K2CdSiSe4 (space group I-42m); MS0; computed Eg 1.41 eV